Calculated properties

Formula, Case, Method, Remark, A_iso(¹⁷⁷Hf) [MHz], Dipolar ¹⁷⁷Hf hyperfine coupling constant T (A∥ = a_iso + 2T) [MHz]
m-hafnia, "Lu-Ti pair (Lu(Hf)–Ti(Hf)), charge +1, spin 1, about C1 symmetry, nucleus: Hf with 7 O at 2.03 to 2.21 Å, 4.46 Å from the atom with the most spin", r²SCAN on HSE06 geometries, hardly checked against measurements for such a metal; the isotropic part lacks core polarization, -8.87, 0.55